Calculated properties

When a single Re adatom on Cu(100) is calculated with r2SCAN+rVV10 (remark: this method missed its lab check on barriers; functionals disagree on its spin), the hopping barrier along the easiest diffusion direction is 0.700 eV and the exchange-mechanism migration barrier of the adatom at the surface is 0.674 eV.